When polar orthorhombic (Pca21) HfO2 with Si on 3.12% of the cation sites (stress-free, one quasi-random Hf31SiO64 cell, uniform polarization reversal with the polar and spacer layers swapping roles) is calculated with DFT (LDA) (remark: the same calculation in r2SCAN+rVV10 missed its lab check; another path to the same state is lower; real films switch at far lower fields), the intrinsic coercive field from the path's steepest slope (forward) is 18.2 MV/cm and the intrinsic coercive field from the path's steepest slope (backward) is 18.2 MV/cm.
We ran r2SCAN+rVV10 on polar orthorhombic (Pca21) HfO2 with Lu on 3.12% of the cation sites and Ta on 3.12% of the cation sites (stress-free, one quasi-random Hf30LuTaO64 cell, uniform polarization reversal with oxygen crossing the cation planes, through Pbcm) (remark: this method missed its lab check; real films switch at far lower fields) and found that its intrinsic coercive field from the path's steepest slope (forward) is 18.5 MV/cm and its intrinsic coercive field from the path's steepest slope (backward) is 18.8 MV/cm.
When polar orthorhombic (Pca21) HfO2 ((001) orientation, +1% biaxial strain, uniform P reversal, SA pathway (O across the cation planes) via Pbcm) is calculated with DFT-PBEsol (remark: the same calculation in r2SCAN+rVV10 missed its lab check; real films switch at far lower fields), the intrinsic coercive field from the path's steepest slope (forward) is 17.6 MV/cm and the intrinsic coercive field from the path's steepest slope (backward) is 17.6 MV/cm.
We ran r2SCAN+rVV10 on Pca2₁ ZrO2 with 6.25% Sc on cation sites, compensated by vacancies on 1.56% of O sites (stress-free, one SQS (Zr30Sc2O63), homogeneous switching, polar layers become spacers and spacers become polar) (remark: this method missed its lab check; real films switch at far lower fields) and found that its intrinsic coercive field from the path's steepest slope (forward) is 8.5 MV/cm and its intrinsic coercive field from the path's steepest slope (backward) is 7.3 MV/cm.
When Ce-doped polar orthorhombic HfO2 (Pca2₁) with Ce on 6.25% of cation sites (ε = -3% (biaxial), (111) film, Hf30Ce2O64 SQS supercell, uniform P reversal, spacer and polar layers trading places) is calculated with DFT-r2SCAN (remark: the same calculation in r2SCAN+rVV10 missed its lab check; real films switch at far lower fields), the intrinsic coercive field from the path's steepest slope (forward) is 8.2 MV/cm and the intrinsic coercive field from the path's steepest slope (backward) is 7.6 MV/cm.
When Pca2₁ Hf0.5Zr0.5O2 with 6.25% Ga on cation sites, compensated by vacancies on 1.56% of O sites ((001) layer under equibiaxial strain of +1%, one Hf15Zr15Ga2O63 special quasi-random cell, domain-wall-free polarization reversal through the tetragonal phase) is calculated with r2SCAN+rVV10 (remark: this method missed its lab check; the tetragonal structure is distorted; real films switch at far lower fields), the intrinsic coercive field from the path's steepest slope (forward) is 7.8 MV/cm and the intrinsic coercive field from the path's steepest slope (backward) is 5.1 MV/cm.
When polar orthorhombic (Pca21) ZrO2 with Ca on 3.12% of the cation sites and compensating vacancies on 1.56% of the O sites ((111) film at -1% biaxial strain, one quasi-random Zr31CaO63 cell, uniform polarization reversal with oxygen crossing the cation planes, through Pbcm) is calculated with DFT-PBEsol (remark: the same calculation in r2SCAN+rVV10 missed its lab check; real films switch at far lower fields), the intrinsic coercive field from the path's steepest slope (forward) is 15.3 MV/cm and the intrinsic coercive field from the path's steepest slope (backward) is 15.2 MV/cm.
When Pca2_1 HfO2:Al with 6.25% Al on the cation sublattice and 1.56% compensating plus 1.56% uncompensated V_O on the O sublattice (stress-free, one SQS (Hf30Al2O62), homogeneous switching, polar layers become spacers and spacers become polar) is calculated with DFT-PBEsol (remark: the same calculation in r2SCAN+rVV10 missed its lab check; real films switch at far lower fields), the intrinsic coercive field from the path's steepest slope (forward) is 13.7 MV/cm and the intrinsic coercive field from the path's steepest slope (backward) is 7.9 MV/cm.
When wurtzite AlN with Mg on 4.17% of the cation sites and Ti on 4.17% of the cation sites (stress-free, one quasi-random Al44Mg2Ti2N48 cell, uniform polarization reversal through the layered hexagonal structure) is calculated with r2SCAN+rVV10 (remark: this method missed its lab check; real films switch at far lower fields), the intrinsic coercive field from the path's steepest slope (forward) is 26.9 MV/cm and the intrinsic coercive field from the path's steepest slope (backward) is 26.6 MV/cm.
We ran DFT-PBEsol on polar orthorhombic (Pca21) Hf0.5Zr0.5O2 (uniform cation-plane-crossing switching path through Pbcm (oxygen crosses), (111) film, ε_biax = 0%, one quasirandom Hf16Zr16O64 cell) (remark: the same calculation in r2SCAN+rVV10 missed its lab check; real films switch at far lower fields) and found that its intrinsic coercive field from the path's steepest slope (forward) is 16.2 MV/cm and its intrinsic coercive field from the path's steepest slope (backward) is 16.3 MV/cm.
When polar orthorhombic (Pca21) Hf0.5Zr0.5O2 with La on 12.5% of the cation sites and Nb on 12.5% of the cation sites (stress-free, one quasi-random Hf12Zr12La4Nb4O64 cell, uniform polarization reversal with oxygen crossing the cation planes, through Pbcm) is calculated with DFT-PBEsol (remark: the same calculation in r2SCAN+rVV10 missed its lab check; real films switch at far lower fields), the intrinsic coercive field from the path's steepest slope (forward) is 13.1 MV/cm and the intrinsic coercive field from the path's steepest slope (backward) is 13.2 MV/cm.
We ran DFT-r2SCAN on Ti-doped polar orthorhombic HfO2 (Pca2₁) with Ti on 6.25% of cation sites (cell relaxed to zero stress, single Hf30Ti2O64 SQS, all units switched together through Pbcm, oxygen penetrating the cation planes) (remark: the same calculation in r2SCAN+rVV10 missed its lab check; real films switch at far lower fields) and found that its intrinsic coercive field from the path's steepest slope (forward) is 17.5 MV/cm and its intrinsic coercive field from the path's steepest slope (backward) is 17.5 MV/cm.
When polar orthorhombic (Pca21) HfO2 with Nb on 12.5% of the cation sites and N on 6.25% of the anion sites (stress-free, one quasi-random Hf28Nb4O60N4 cell, uniform polarization reversal with the polar and spacer layers swapping roles) is calculated with DFT-r2SCAN (remark: the same calculation in r2SCAN+rVV10 missed its lab check; real films switch at far lower fields), the intrinsic coercive field from the path's steepest slope (forward) is 17.4 MV/cm and the intrinsic coercive field from the path's steepest slope (backward) is 16.3 MV/cm.
We ran DFT-PBEsol on wurtzite AlN containing 16.7 at.% yttrium relative to total cations ((0001)-oriented film at 0% epitaxial strain, biaxial, one Al40Y8N48 special quasirandom structure, uniform switching through the hexagonal layered (h-BN-type) phase) (remark: the same calculation in r2SCAN+rVV10 missed its lab check; real films switch at far lower fields) and found that its intrinsic coercive field from the path's steepest slope (forward) is 30.2 MV/cm and its intrinsic coercive field from the path's steepest slope (backward) is 29.8 MV/cm.
When wurtzite-type GaN with calcium substituted on 4.17% and hafnium on 4.17% of the cation sites (cell relaxed to zero stress, single Ga44Ca2Hf2N48 SQS, all units switched together via the layered hexagonal phase) is calculated with DFT-PBEsol (remark: the same calculation in r2SCAN+rVV10 missed its lab check; real films switch at far lower fields), the intrinsic coercive field from the path's steepest slope (forward) is 34.5 MV/cm and the intrinsic coercive field from the path's steepest slope (backward) is 33.5 MV/cm.
We ran DFT-PBEsol on wurtzite-type AlN with calcium substituted on 25% and tantalum on 12.5% of the cation sites (cell relaxed to zero stress, single Al30Ca12Ta6N48 SQS, all units switched together via the layered hexagonal phase) (remark: the same calculation in r2SCAN+rVV10 missed its lab check; real films switch at far lower fields) and found that its intrinsic coercive field from the path's steepest slope (forward) is 16.4 MV/cm and its intrinsic coercive field from the path's steepest slope (backward) is 13.6 MV/cm.
We ran DFT-PBEsol on Pca2₁ Hf0.5Zr0.5O2 with 3.12% Mg on cation sites, compensated by vacancies on 1.56% of O sites (ε = -3% (biaxial), (111) film, Zr16Hf15MgO63 SQS supercell, uniform P reversal, spacer and polar layers trading places) (remark: the same calculation in r2SCAN+rVV10 missed its lab check; real films switch at far lower fields) and found that its intrinsic coercive field from the path's steepest slope (forward) is 8.7 MV/cm and its intrinsic coercive field from the path's steepest slope (backward) is 6.0 MV/cm.
We ran DFT-r2SCAN on Pca2₁ ZrO2 with 3.12% Mn on cation sites, compensated by vacancies on 1.56% of O sites (cell relaxed to zero stress, single Zr31MnO63 SQS, all units switched together through Pbcm, oxygen penetrating the cation planes) (remark: the same calculation in r2SCAN+rVV10 missed its lab check; real films switch at far lower fields) and found that its intrinsic coercive field from the path's steepest slope (forward) is 14.5 MV/cm and its intrinsic coercive field from the path's steepest slope (backward) is 14.5 MV/cm.
We ran DFT (LDA) on polar orthorhombic (Pca21) Hf0.5Zr0.5O2 with uncompensated vacancies on 1.56% of the O sites (stress-free, one quasi-random Hf16Zr16O63 cell, uniform polarization reversal with the polar and spacer layers swapping roles) (remark: the same calculation in r2SCAN+rVV10 missed its lab check; real films switch at far lower fields) and found that its intrinsic coercive field from the path's steepest slope (forward) is 14.5 MV/cm and its intrinsic coercive field from the path's steepest slope (backward) is 12.3 MV/cm.
When Pca2₁ Hf0.5Zr0.5O2 with 3.12% Ca on cation sites, compensated by vacancies on 1.56% of O sites ((111) layer under equibiaxial strain of +2%, one Zr16Hf15CaO63 special quasi-random cell, domain-wall-free polarization reversal through the tetragonal phase) is calculated with DFT-PBEsol (remark: the same calculation in r2SCAN+rVV10 missed its lab check; the tetragonal structure is no minimum here, so the path may pass by others; real films switch at far lower fields), the intrinsic coercive field from the path's steepest slope (forward) is 8.1 MV/cm and the intrinsic coercive field from the path's steepest slope (backward) is 5.0 MV/cm.
We ran DFT-PBEsol on wurtzite-type GaN with lithium substituted on 2.08% and zirconium on 4.17% of the cation sites (cell relaxed to zero stress, single Ga45Zr2LiN48 SQS, all units switched together via the layered hexagonal phase) (remark: the same calculation in r2SCAN+rVV10 missed its lab check; real films switch at far lower fields) and found that its intrinsic coercive field from the path's steepest slope (forward) is 33.3 MV/cm and its intrinsic coercive field from the path's steepest slope (backward) is 33.1 MV/cm.
When polar orthorhombic (Pca21) HfO2 with Y on 12.5% of the cation sites and Ta on 12.5% of the cation sites (stress-free, one quasi-random Hf24Y4Ta4O64 cell, uniform polarization reversal with the polar and spacer layers swapping roles) is calculated with r2SCAN+rVV10 (remark: this method missed its lab check; another path to the same state is lower; real films switch at far lower fields), the intrinsic coercive field from the path's steepest slope (forward) is 12.8 MV/cm and the intrinsic coercive field from the path's steepest slope (backward) is 12.8 MV/cm.
When ZrO2 (polar orthorhombic, No. 29) doped with Y and Ta on 6.25% and 6.25% of the cation sites respectively ((001) layer under equibiaxial strain of 0%, one Zr28Y2Ta2O64 special quasi-random cell, domain-wall-free polarization reversal through the tetragonal phase) is calculated with DFT-r2SCAN (remark: the same calculation in r2SCAN+rVV10 missed its lab check; probably an upper bound; real films switch at far lower fields), the intrinsic coercive field from the path's steepest slope (forward) is 10.6 MV/cm and the intrinsic coercive field from the path's steepest slope (backward) is 8.3 MV/cm.
When Pca2₁ Hf0.5Zr0.5O2 with 6.25% Sc on cation sites, compensated by vacancies on 1.56% of O sites ((001) layer under equibiaxial strain of -1%, one Hf15Zr15Sc2O63 special quasi-random cell, domain-wall-free polarization reversal through the tetragonal phase) is calculated with r2SCAN+rVV10 (remark: this method missed its lab check; real films switch at far lower fields), the intrinsic coercive field from the path's steepest slope (forward) is 11.7 MV/cm and the intrinsic coercive field from the path's steepest slope (backward) is 11.0 MV/cm.
When polar orthorhombic (Pca21) ZrO2 with La on 3.12% of the cation sites, Ga on 3.12% of the cation sites and compensating vacancies on 1.56% of the O sites (stress-free, one quasi-random Zr30LaGaO63 cell, uniform polarization reversal with the polar and spacer layers swapping roles) is calculated with r2SCAN+rVV10 (remark: this method missed its lab check; real films switch at far lower fields), the intrinsic coercive field from the path's steepest slope (forward) is 9.6 MV/cm and the intrinsic coercive field from the path's steepest slope (backward) is 6.2 MV/cm.
When polar orthorhombic (Pca21) Hf0.5Zr0.5O2 with Sn on 18.8% of the cation sites (stress-free, one quasi-random Hf13Zr13Sn6O64 cell, uniform polarization reversal with oxygen crossing the cation planes, through Pbcm) is calculated with DFT (LDA) (remark: the same calculation in r2SCAN+rVV10 missed its lab check; real films switch at far lower fields), the intrinsic coercive field from the path's steepest slope (forward) is 15.4 MV/cm and the intrinsic coercive field from the path's steepest slope (backward) is 15.6 MV/cm.
We ran DFT (LDA) on cation–anion codoped Pca2₁ HfO2 (V on 6.25% of cation sites, N on 3.12% of anion sites) (stress-free, one SQS (Hf30V2O62N2), homogeneous switching, polar layers become spacers and spacers become polar) (remark: the same calculation in r2SCAN+rVV10 missed its lab check; real films switch at far lower fields) and found that its intrinsic coercive field from the path's steepest slope (forward) is 16.1 MV/cm and its intrinsic coercive field from the path's steepest slope (backward) is 15.1 MV/cm.
We ran DFT-r2SCAN on ZrO2 (polar orthorhombic, No. 29) doped with Gd and Nb on 6.25% and 6.25% of the cation sites respectively (cell relaxed to zero stress, single Zr28Gd2Nb2O64 SQS, all units switched together through Pbcm, oxygen penetrating the cation planes) (remark: the same calculation in r2SCAN+rVV10 missed its lab check; real films switch at far lower fields) and found that its intrinsic coercive field from the path's steepest slope (forward) is 14.2 MV/cm and its intrinsic coercive field from the path's steepest slope (backward) is 14.0 MV/cm.
We ran DFT-r2SCAN on Pca2₁ Hf0.5Zr0.5O2 with 3.12% Be on cation sites, compensated by vacancies on 1.56% of O sites (cell relaxed to zero stress, single Zr16Hf15BeO63 SQS, all units switched together through Pbcm, oxygen penetrating the cation planes) (remark: the same calculation in r2SCAN+rVV10 missed its lab check; real films switch at far lower fields) and found that its intrinsic coercive field from the path's steepest slope (forward) is 15.3 MV/cm and its intrinsic coercive field from the path's steepest slope (backward) is 15.3 MV/cm.
We ran r2SCAN+rVV10 on Zr-doped o-HfO2 (Pca2₁) at 50% of the cation sites, with the dopants layered in successive adjacent cation planes perpendicular to b (Hf16Zr16O64 cell at zero stress, coherent polarization reversal along the Pbcm pathway, O ions moving across the cation planes) (remark: this method missed its lab check; real films switch at far lower fields) and found that its intrinsic coercive field from the path's steepest slope (forward) is 15.7 MV/cm and its intrinsic coercive field from the path's steepest slope (backward) is 15.7 MV/cm.
When polar orthorhombic (Pca21) Hf0.5Zr0.5O2 with Gd on 6.25% of the cation sites and compensating vacancies on 1.56% of the O sites ((111) film at -2% biaxial strain, one quasi-random Hf15Zr15Gd2O63 cell, uniform polarization reversal with the polar and spacer layers swapping roles) is calculated with DFT-PBEsol (remark: the same calculation in r2SCAN+rVV10 missed its lab check; real films switch at far lower fields), the intrinsic coercive field from the path's steepest slope (forward) is 7.7 MV/cm and the intrinsic coercive field from the path's steepest slope (backward) is 6.0 MV/cm.
When Si-doped polar orthorhombic ZrO2 (Pca2₁) with Si on 6.25% of cation sites (ε = -3% (biaxial), (001) film, Zr30Si2O64 SQS supercell, uniform P reversal, spacer and polar layers trading places) is calculated with DFT (LDA) (remark: the same calculation in r2SCAN+rVV10 missed its lab check; real films switch at far lower fields), the intrinsic coercive field from the path's steepest slope (forward) is 13.3 MV/cm and the intrinsic coercive field from the path's steepest slope (backward) is 13.2 MV/cm.